{"compound": "low-density amorphous InGaZnO4 (5.24 g/cm³)", "system": "Ga atom (bonded to 4 O; 3.24 Å from the defect) at interstitial H (charge -1; as a hydroxyl; nearest metals Zn at 2.4 Å, In at 2.6 Å, In at 3.0 Å, Ga at 3.2 Å and Ga at 3.2 Å)", "method": "r2SCAN", "remark": "such values missed their lab check; a learned potential made the glass; metals trap two of the electrons, and in HSE06 such forms are almost never as stable as charge +1; includes a lasting rearrangement of the glass", "⁷¹Ga quadrupolar coupling constant C_Q [MHz]": 15.0, "quadrupole asymmetry parameter η": 0.57}